Computed values

Compound  Space group  Method  Result
Hg3SiS2F6  P-3m1  r2SCAN+rVV10  hole mass (in the ab plane) 3.1 m_e; hole mass (along c) 13 m_e
TlAgF4  Cmmm, orthorhombic  r2SCAN meta-GGA  hole mass (along c) 2.8 m_e; hole mass (along a) 12 m_e; hole mass (along b) 15 m_e